First-principles data

GGA-PBEsol gives trigonal barium tantalum titanium oxide (Ba3TaTi2O9) (P-3m1, No. 164) a volume per atom of 12.9 A^3/atom. HSE06+D3(BJ) gives Ta4SeS11 (Pm) (+1% biaxial strain in the (010) plane) a calculated lowest direct bandgap of 0.622 eV. MACE-MPA-0 (machine-learned potential) gives monoclinic barium palladium telluride (BaPd2Te4) (P2_1/m, No. 11) a lowest optical-branch frequency at the BZ center (negative for an imaginary mode) of 27.12 cm-1. GW (G0W0@r²SCAN) predicts that tetragonal B2 Cd1 O4 (I4/m, No. 87) (-3.6% uniaxial strain along [001], other dimensions held) has a calculated lowest direct bandgap of 5.810 eV. mBEEF gives monoclinic copper cobalt tin sulfide (Cu4CoSn2S7) (C2, No. 5) (remark: not the ground state) a maximum local spin moment of 2.365 Bohr magnetons. SCAN+rVV10 predicts that cubic Ag-Cd compound Ag7Cd (Fm-3m, No. 225) has a formation energy per atom of -0.03 eV per atom. LDA gives cubic Cr-Ir compound Cr2Ir (Fd-3m, No. 227) a density of states N(E) averaged over approximately EF ± 0.2 eV of 0.769 states/eV per atom. LDA gives trigonal Fe-Cu compound Fe3Cu2 (P-3m1, No. 164) a magnetic moment of 1.61 μ_B/atom. HSE predicts that BeZn6Se7 (R3m) has an effective mass of electrons of 0.15 mₑ. PET-MAD-S 1.6 (machine-learned potential) predicts that tetragonal Hf-Zr-Ag compound HfZr2Ag (P4/mmm, No. 123) (-2% biaxial strain in the (110) plane) has a strain energy per atom of 5.833 meV per atom and a direction-averaged in-plane stress σip (positive for tension) of -2.198 GPa. GGA-PBEsol gives ScHf2N3 (P-3m1) (remark: without LO-TO splitting) a highest Γ-point phonon frequency of 541 cm-1. r²SCAN gives cubic copper indium scandium oxide (CuIn4ScO8) (F-43m, No. 216) a volume per atom of 13.2 A^3/atom. HSE gives monoclinic As1 Cd4 I1 Se2 (C2, No. 5) a volume per atom of 31.4 A^3/atom. SevenNet-0 (machine-learned potential) gives orthorhombic Nb-Ir-Co compound NbIr2Co (Ama2, No. 40) (on the lattice of WIr2Co) a Voigt–Reuss–Hill shear modulus of 60.55 GPa, a Hill-averaged Young's modulus of 170.8 GPa, a ν (Hill average) of 0.410, an isotropic aggregate VP of 4.987 km/s, a polycrystalline shear wave velocity of 1.945 km/s and a Debye temperature derived from elastic moduli of 272.9 K. r²SCAN predicts that rhombohedral lanthanum gallium telluride (La2GaTe) (R-3m, No. 166) has a density of states N(E) averaged over approximately EF ± 0.2 eV of 0.611 states/eV per atom, an average Fermi velocity of 3.672 10⁵ m/s, a Voigt–Reuss–Hill shear modulus of 22.08 GPa, a Hill-averaged Young's modulus of 58.03 GPa, a ΔE relative to Cmcm of 65.14 meV per atom and a ν (Hill average) of 0.314. HSE gives Cs2H2Te (C2/c) (-1% biaxial strain in the (010) plane) a distance from cesium to the furthest atom in its first coordination sphere of 4.611 Å and an out-of-plane strain ε⊥ for the (010) orientation of 0.928 %.